Calculated properties

HfZrO4 [P-4m2], under +3% shear between [001] and [110] / r²SCAN / minimum optical phonon frequency ω_min at the Γ point (imaginary modes negative) 86.90 cm^-1 / direction-averaged lattice contribution to the thermal conductivity at 300 K 3.489 W m-1 K-1 / κph(300 K) perpendicular to the c axis 3.762 W m-1 K-1 / lattice thermal conductivity κL along c at 300 K 2.943 W m-1 K-1 / κl,avg (300 K, no isotope scattering) 3.493 W m-1 K-1